Q: What does r2SCAN give for Pt4AgBi (space group F-43m, No. 216)?
A: The V/N is 18 Å^3/atom.

Task: estimate the r2SCAN result for CrPt5 (space group Cmmm, No. 65).
Answer: magnetization M 0.0 μ_B/atom

Task: estimate the r2SCAN result for LaPdAl6 (space group P4/mmm, No. 123).
Answer: plasma frequency ω_p 4.20 eV, root-mean-square Fermi velocity 7.54 ×10⁵ m/s, ρ_0λ product 22.6 ×10⁻¹⁶ Ω m², minimum plasma frequency 3.47 eV, ω_p,max 4.52 eV and resistivity × MFP along the best axis 20.6 ×10⁻¹⁶ Ω m²

Q: What does r2SCAN+rVV10 give for Ba6Bi2AsP (space group P21/c)?
A: The hole effective mass along b is 1.6 m₀, the m_h* (11° from c) is 2.0 m₀ and the effective mass of holes at 11° to the bc-plane normal is 2.1 m₀.

Task: estimate the r2SCAN result for cubic Rb2KInF6.
Answer: electron DOS effective mass 0.56 m₀, effective DOS N_c (T = 300 K) 1e+19 cm⁻³, spacing of the two lowest CBs 3.29 eV, m_h 3.3 m₀, m*_DOS,h 19 m₀ and VB effective density of states at 300 K 2e+21 cm⁻³

Q: What does r2SCAN+rVV10 give for Tl2PdCl4 (space group P4/mmm, No. 123)?
A: The K_0 is 20 GPa.

Q: What does r2SCAN+rVV10 give for C8H10Br3NO8Pb (space group P-1)?
A: The V/N is 11 Å^3/atom.

Q: What does r2SCAN give for Ni7ZnP2 (space group I4/mmm, No. 139)?
A: The electronic density of states at the Fermi level N(E_F) is 0.50 per eV per atom.

Task: estimate the r2SCAN result for Hf4CoCu3 (space group Pmm2, No. 25).
Answer: V_zz at the Co nucleus 4.89 ×10²¹ V/m², η of the EFG at Co 0.09, Co quadrupolar coupling magnitude 49.6 MHz and highest Co NQR frequency 10.6 MHz

Q: What does HSE06 give for Ag14Mn2Te9 (space group P-1, No. 2)?
A: The calculated bandgap energy is 0.7 eV.

Task: estimate the r2SCAN+rVV10 shifted to the HSE06 gap result for KInI2 (space group P4/mmm, No. 123).
Answer: calculated absorption onset energy minus bandgap 0.09 eV, direct absorption onset at α = 10 μm⁻¹ 2.77 eV, α_dir(589 nm) 1.5 per μm and ideal PCE at 0.5 μm absorber thickness (direct transitions only) 21.3 %

Q: What does r2SCAN+U give for MgV4O8 (space group Cm)?
A: The average QTAIM atomic volume of Mg is 5.6 Å³, the average QTAIM atomic volume of V is 7.5 Å³ and the average QTAIM atomic volume of O is 13.5 Å³.

Task: estimate the r2SCAN+rVV10 result for Cs3Pu2ZrS6 (space group C2/m, No. 12).
Answer: N(E_F) including spin-orbit coupling 0.41 per eV per atom

Task: estimate the r2SCAN result for Rb2PaO4 (space group I4/mmm).
Answer: Pa 6d contribution to N(E_F) in states per eV per Pa atom 0.009, Pa 5f contribution to N(E_F) in states per eV per Pa atom 0.22 and O 2p contribution to N(E_F) in states per eV per O atom 0.30

Q: What does r2SCAN+rVV10 give for Na2Pb3UTe6 (space group C2/m, No. 12)?
A: The minimum U–Te interatomic distance is 3.06 Å, the minimum Pb–Te interatomic distance is 3.16 Å and the minimum Na–Te interatomic distance is 3.20 Å.

Task: estimate the r2SCAN result for Mg2CuAg (space group P4/mmm, No. 123).
Answer: C_abs/V of a small sphere in water (400–700 nm) 11 μm²/μm³ and C_abs/V of a small sphere in water (700–1350 nm) 3.0 μm²/μm³

Task: estimate the r2SCAN result for YbFe6Ga6 (space group Immm, No. 71).
Answer: average partial charge on ytterbium by Bader partitioning 1.36 e, average partial charge on iron by Bader partitioning -0.10 e and average partial charge on gallium by Bader partitioning -0.13 e

Task: estimate the r2SCAN result for Na2MgNpS4 (space group P2/m, No. 10).
Answer: electron band mass 5.50 m₀

Task: estimate the r2SCAN result for Ca6Al7 (space group R-3m).
Answer: interband part of Im ε(ω) at a photon energy of 0.5 eV 106, interband part of Im ε(ω) at a photon energy of 0.75 eV 58, interband part of Im ε(ω) at a photon energy of 1 eV 38, interband part of Im ε(ω) at a photon energy of 1.25 eV 26, interband part of Im ε(ω) at a photon energy of 1.5 eV 17 and interband part of Im ε(ω) at a photon energy of 2 eV 13

Task: estimate the r2SCAN result for SrLa3Ir8 (space group R3m, No. 160).
Answer: C_abs/V of a small sphere in water (400–700 nm) 14 μm²/μm³ and C_abs/V of a small sphere in water (700–1350 nm) 2.5 μm²/μm³

Task: estimate the r2SCAN result for RuIr2Te6 (space group C2/m).
Answer: heat of formation -0.3 eV/atom

Q: What does r2SCAN give for RaNiH4 (space group Cmcm, No. 63)?
A: The interband part of Im ε(ω) at a photon energy of 0.5 eV is 2.2, the interband part of Im ε(ω) at a photon energy of 0.75 eV is 3.7, the interband part of Im ε(ω) at a photon energy of 1 eV is 2.6, the interband part of Im ε(ω) at a photon energy of 1.25 eV is 2.0, the interband part of Im ε(ω) at a photon energy of 1.5 eV is 1.5 and the interband part of Im ε(ω) at a photon energy of 2 eV is 4.6.

Task: estimate the r2SCAN+rVV10 result for Hg2CdTe2S (space group Cmc2_1, No. 36).
Answer: number of electrons in occupied 5d states per Hg atom 10, normalized first moment of the occupied Hg 5d projected density of states about the VBM -6.75 eV, number of electrons in occupied 4d states per Cd atom 10, normalized first moment of the occupied Cd 4d projected density of states about the VBM -8.42 eV, number of electrons in occupied 5s states per Te atom 1.9 and normalized first moment of the occupied Te 5s projected density of states about the VBM -11.04 eV

Q: What does r2SCAN+rVV10 give for Sr2ZnSbAs (space group Cmc21)?
A: The number of electrons in occupied 3d states per Zn atom is 10, the normalized first moment of the occupied Zn 3d projected density of states about the VBM is -7.34 eV, the number of electrons in occupied 5s states per Sb atom is 1.8, the normalized first moment of the occupied Sb 5s projected density of states about the VBM is -8.89 eV, the number of electrons in occupied 5p states per Sb atom is 4.8 and the normalized first moment of the occupied Sb 5p projected density of states about the VBM is -1.78 eV.